First-principles data

We ran HSE06 hybrid DFT on ordered CaSe₀.₅Te₀.₅(112̄0) surface (R3̄m) (6.5 Å film) and found that its conduction band minimum below the vacuum level is 2.70 eV.

When a neutral vacant nitrogen site (next to 1 Sc and 5 Y) in Sc₃Y₂N₅ (I4/mmm) (50-atom cell) is calculated with DFT (PBE), the mean outward displacement of first-shell atoms from the defect site is 0.076 Å and the greatest distance moved by any host atom is 0.132 Å.